Calculated properties

Compound; Symmetry; Case; Theory; Remark; Result
BABF; No. 190; Eu_{Ba} defect, growth conditions giving the lowest defect formation energy; r²SCAN with HSE06 band edges; further charges may be stable; "defect formation energy ΔHD,q (q = +1, EF = EV) -2.21 eV; defect formation energy ΔHD,q (q = 0, EF = EV) 0.50 eV"
La2MgGeO6; R-3; Al on Ge's site, in the growth that favours it most; r²SCAN with HSE06 band edges; -; "defect formation energy ΔHD,q (q = 0, EF = EV) 1.31 eV; defect formation energy ΔHD,q (q = -1, EF = EV) 2.20 eV"
Sr6Sc2Al4O15; No. 5; Al_{Sc} defect, growth conditions giving the lowest defect formation energy; r²SCAN with HSE06 band edges; further charges may be stable; "defect formation energy ΔHD,q (q = +1, EF = EV) -0.33 eV; defect formation energy ΔHD,q (q = 0, EF = EV) 0.72 eV"
ordered Mg0.25Cd0.5Zn0.25O; No. 74; Al_{Zn} defect, growth conditions giving the lowest defect formation energy; r²SCAN with HSE06 band edges; further charges may be stable; defect formation energy ΔHD,q (q = 0, EF = EV) 0.34 eV
potassium metatitanate; No. 63; Al_{Ti} defect, growth conditions giving the lowest defect formation energy; r²SCAN with HSE06 band edges; -; defect formation energy ΔHD,q (q = 0, EF = EV) 1.86 eV
beta-magnesium orthosilicate; -; P_{Si} defect, growth conditions giving the lowest defect formation energy; r²SCAN with HSE06 band edges; -; "defect formation energy ΔHD,q (q = +1, EF = EV) -2.63 eV; defect formation energy ΔHD,q (q = 0, EF = EV) 3.20 eV; defect formation energy ΔHD,q (q = -1, EF = EV) 7.18 eV"
H-type lanthanum disilicate; No. 2; O_{i} defect, growth conditions giving the lowest defect formation energy; r²SCAN with HSE06 band edges; -; "defect formation energy ΔHD,q (q = +2, EF = EV) 0.39 eV; defect formation energy ΔHD,q (q = +1, EF = EV) 0.88 eV"
ScInTe3; No. 36; In_{i} defect, growth conditions giving the lowest defect formation energy; r²SCAN+rVV10 with HSE06 band edges; further charges may be stable; defect formation energy ΔHD,q (q = +3, EF = EV) 0.66 eV